Computed values

MACE-MPA-0 (machine-learned potential) run on orthorhombic CoNi2Cu2 in Imm2 finished: GH = 75.42 GPa, VRH Young's modulus = 196.5 GPa, Poisson's ratio (Voigt–Reuss–Hill average) = 0.303, longitudinal acoustic velocity (polycrystalline average) = 5.476 km/s, transverse wave speed cT in a polycrystalline solid = 2.912 km/s, Debye characteristic temperature from elastic data = 431.3 K
Stillinger-Weber (force field) run on rhombohedral Zn6S3Se2Te in R3m finished: GH = 34.67 GPa, VRH Young's modulus = 92.37 GPa, elastic stiffness c11 = 155.4 GPa, elastic stiffness c12 = 77.06 GPa, elastic stiffness c13 = 60.44 GPa, elastic stiffness c33 = 127.6 GPa
BEEF-vdW run on hexagonal In2CN2O2 in P6_3/mmc finished: GH = 17.46 GPa, VRH Young's modulus = 49.97 GPa, elastic stiffness c11 = 146.0 GPa, elastic stiffness c12 = 120.1 GPa, elastic stiffness c13 = 95.56 GPa
PET-MAD-S 1.6 (machine-learned potential) run on orthorhombic Nb11W in Immm finished: GH = 16.48 GPa, VRH Young's modulus = 47.16 GPa, Poisson's ratio (Voigt–Reuss–Hill average) = 0.430, longitudinal acoustic velocity (polycrystalline average) = 3.818 km/s, transverse wave speed cT in a polycrystalline solid = 1.334 km/s, Debye characteristic temperature from elastic data = 172.2 K